First-principles data

Q: What does MACE-MPA-0+D3(BJ) (machine-learned potential) give for NbVO5 in Pnma (+1.2% biaxial strain in the (001) plane)?
A: The energy relative to the unstrained cell is 2.234 meV/atom and the mean in-plane stress, positive in tension is 1.726 GPa.

Q: What does PET-OMAD-S (machine-learned potential) give for ordered Ta0.5Nb0.5N in P-6?
A: The energy of formation is -1.32 eV per atom.

Task: estimate the PBEsol result for ordered Mg0.5Zn0.5O in C2.
Answer: energy of formation -2.11 eV per atom

Task: estimate the r²SCAN result for W2CuAl5 in P4/mmm.
Answer: density of states within about 0.2 eV of the Fermi level 0.092 states/eV per atom

Q: What does optB86b-vdW give for TiMo2SiC4 in P3m1 (ordered P3m1 structure with 20% unlike-atom pairs)?
A: The density of states within about 0.4 eV of the Fermi level is 0.288 states/eV per atom.

Task: estimate the HSE06 result for CaMnO2 in I41/amd.
Answer: calculated band gap 3.79 eV

Q: What does PBE give for ordered Hf0.5Ti0.5N in P4/mmm?
A: The volume is 10.8 Å³ per atom.

Q: What does HSE06@PBE give for Ge2HfSnO6 in P4/mmm?
A: The calculated band gap is 2.83 eV.